First-principles data

MoCoNi$_{3}$Si$_{7}$ (space group R3m) / PBEsol (remark: doubtful: it relaxed to a cell whose proportions differ from the given one's by over 8%) / mean density of states in a window of roughly ±0.4 eV centred on E$_{F}$: 0.437 states/eV per atom
Si8GeCSn6 (space group Cm) / LAK / mean density of states in a window of roughly ±0.4 eV centred on E$_{F}$: 0.156 states/eV per atom
S-MgCuAl$_{2}$, neutral Al self-interstitial, 32-atom supercell / r2SCAN+rVV10 / mean density of states in a window of roughly ±0.4 eV centred on E$_{F}$: 0.239 states/eV per atom
GaAl$_{5}$N$_{5}$P (space group P3m1), Hg on the Al site (site 2 of 5), 1 out of 15 / r2SCAN / mean density of states in a window of roughly ±0.4 eV centred on E$_{F}$: 0.027 states/eV per atom
Rh (space group Fm$\bar{3}$m), substitutional Pd, 1 out of 27 / PBEsol / mean density of states in a window of roughly ±0.4 eV centred on E$_{F}$: 1.369 states/eV per atom
ZrCl$_{3}$ (space group P6$_{3}$/mcm), Hf on the Zr site, 1 out of 6 / PBE (remark: doubtful) / mean density of states in a window of roughly ±0.4 eV centred on E$_{F}$: 0.266 states/eV per atom
Cu$_{2}$NiTi$_{3}$S$_{8}$ (space group R$\bar{3}$m) / PBEsol / mean density of states in a window of roughly ±0.4 eV centred on E$_{F}$: 0.474 states/eV per atom / maximum local spin moment: 0.001 μB
PbFe2ZrO6 (space group R3), neutral Fe vacancy (site 2 of 2), 30-atom cell / PBE (remark: not the ground state; doubtful) / mean density of states in a window of roughly ±0.4 eV centred on E$_{F}$: 0.324 states/eV per atom
Fe$_{2}$Co$_{3}$Cu$_{3}$ (space group P4mm) / PBEsol / mean density of states in a window of roughly ±0.4 eV centred on E$_{F}$: 0.863 states/eV per atom / spin polarization P close to the Fermi level: -48.28 % / maximum local spin moment: 2.627 μB
TaAl$_{12}$ (space group Im$\bar{3}$) / r2SCAN (remark: doubtful) / mean density of states in a window of roughly ±0.4 eV centred on E$_{F}$: 0.446 states/eV per atom
ZrNbSi$_{2}$ (space group Pmc2$_{1}$), Sc on the Zr site, x_Sc = 25% / PBE / mean density of states in a window of roughly ±0.4 eV centred on E$_{F}$: 0.452 states/eV per atom
ordered Sn$_{0.2}$Ge$_{0.8}$ (space group C2/m) / WC / mean density of states in a window of roughly ±0.4 eV centred on E$_{F}$: 0.054 states/eV per atom
Si$_{2}$CGe (space group Pmm2), Ga on the Si site (next to 2 Ge and 2 Si), 1 out of 16 / PBEsol / mean density of states in a window of roughly ±0.4 eV centred on E$_{F}$: 0.207 states/eV per atom
Nb2SSe3 (space group P-6m2) / r2SCAN (remark: doubtful) / mean density of states in a window of roughly ±0.4 eV centred on E$_{F}$: 0.692 states/eV per atom
MgAl2 (space group I4/mmm), neutral Al vacancy, 27-atom cell / revTPSS / mean density of states in a window of roughly ±0.4 eV centred on E$_{F}$: 0.423 states/eV per atom
Mg4AlSb (space group R-3m) / r2SCAN (remark: doubtful) / mean density of states in a window of roughly ±0.4 eV centred on E$_{F}$: 0.176 states/eV per atom
Ge$_{3}$Si$_{2}$C (space group Imm2), Bi on the Ge site (next to 2 C), x_Bi = 16.7% / r2SCAN / mean density of states in a window of roughly ±0.4 eV centred on E$_{F}$: 0.152 states/eV per atom
ZrMoS$_{4}$ (space group P$\bar{6}$m2), As on the S site (next to 3 Zr), x_As = 25% / LDA / mean density of states in a window of roughly ±0.4 eV centred on E$_{F}$: 0.291 states/eV per atom
ε-TiO / PBE / mean density of states in a window of roughly ±0.4 eV centred on E$_{F}$: 0.202 states/eV per atom
WMoCSi (space group P3m1), neutral C self-interstitial, 36-atom supercell / PBEsol / mean density of states in a window of roughly ±0.4 eV centred on E$_{F}$: 0.397 states/eV per atom
PtSeTe (space group P$\bar{3}$m1) / LDA / mean density of states in a window of roughly ±0.4 eV centred on E$_{F}$: 0.394 states/eV per atom
siderite (FeCO$_{3}$), neutral vacancy on the O sublattice, 30-atom supercell / PBEsol (remark: doubtful) / mean density of states in a window of roughly ±0.4 eV centred on E$_{F}$: 0.475 states/eV per atom / spin polarization P close to the Fermi level: -99.60 %
orthorhombic PtSi (space group Pnma), Co substituting for Pt, 1 in 16 / SCAN / mean density of states in a window of roughly ±0.4 eV centred on E$_{F}$: 0.252 states/eV per atom
TaNbC (space group P3m1), Hf substituting for Nb, 25% Hf / r2SCAN / mean density of states in a window of roughly ±0.4 eV centred on E$_{F}$: 0.347 states/eV per atom
Li$_{2}$PbIn (space group P4/mmm), neutral interstitial B, 32-atom supercell / revPBE / mean density of states in a window of roughly ±0.4 eV centred on E$_{F}$: 0.332 states/eV per atom
Pt5S2Se8 (space group P-3m1), Bi substituting for Se (site 2 of 4), 1 in 32 / GFN1-xTB (tight binding) / mean density of states in a window of roughly ±0.4 eV centred on E$_{F}$: 0.341 states/eV per atom
Sc3SnC (space group Pm-3m) / PBEsol / mean density of states in a window of roughly ±0.4 eV centred on E$_{F}$: 0.453 states/eV per atom
CsCl-type CoSi / PBE (remark: doubtful: the average over energy may be far from the value at the Fermi level itself, and can even change the other way) / mean density of states in a window of roughly ±0.4 eV centred on E$_{F}$: 0.640 states/eV per atom / spin polarization P close to the Fermi level: -38.11 %
TaWO$_{4}$ (space group P$\bar{6}$m2), Nb on the Ta site, 1 out of 4 / r2SCAN / mean density of states in a window of roughly ±0.4 eV centred on E$_{F}$: 0.328 states/eV per atom
Hf$_{2}$ZrCN$_{2}$ (space group Imm2), -1% biaxial strain in the (001) plane, indexed on the ordered cell / LDA / mean density of states in a window of roughly ±0.4 eV centred on E$_{F}$: 0.242 states/eV per atom
Si4Ge3C (space group P-43m), P substituting for Si, 1 in 16 / LDA / mean density of states in a window of roughly ±0.4 eV centred on E$_{F}$: 0.149 states/eV per atom
RhCoAl$_{2}$ (space group P4/mmm), neutral vacancy on the Rh sublattice, 32-atom supercell / PBE / mean density of states in a window of roughly ±0.4 eV centred on E$_{F}$: 0.394 states/eV per atom / spin polarization P close to the Fermi level: 14.94 % / total magnetization of the cell: 2.403 μB / maximum local spin moment: 0.412 μB